Simulation summary

According to LAK on r2SCAN geometries, an In atom (bonded to 6 O; to 5 O without the defect; 3.80 Å from the defect) at interstitial H (charge -1; as H on metal; nearest metals Ga at 1.6 Å, Zn at 1.7 Å, Ga at 3.1 Å, Ga at 3.1 Å and Ga at 3.1 Å) in underdense amorphous InGaZnO4 of density 5.53 g/cm³ (remark: such values missed their lab check, which had only other elements; a learned potential made the glass; usually not the lowest form at this charge) has a quadrupole coupling C_Q of ¹¹⁵In of 275 MHz.